{"compound": "ordered Ga0.4Al0.6As", "space_group": "Cm", "system": "substitutional Zn impurity at the Ga site (site 2 of 2), 1 in every 6 substituted", "method": "rVV10", "computed largest energy gap near the Fermi level [eV]": 0.745, "computed HOMO-LUMO energy gap ΔEHL [eV]": 0.000}
{"compound": "(10-10) wurtzite magnesium selenide surface", "system": "14.6 Å thin film", "method": "PBEsol", "conduction band minimum below the vacuum level [eV]": 3.71}
{"compound": "titanium vanadium silicide TiVSi4", "space_group": "F222", "method": "PBEsol", "a-axis length [Å]": 4.653, "unit cell dimension b [Å]": 8.042, "unit-cell edge length c [Å]": 8.390, "mass per unit volume [g/cm^3]": 4.467, "mean nearest-neighbour distance [Å]": 2.482, "shortest interatomic distance [Å]": 2.474}
{"compound": "(001) rutile germanium dioxide surface", "space_group": "P42/mnm", "system": "4.3 Å thin film", "method": "PBEsol", "valence band maximum below the vacuum level [eV]": 6.88}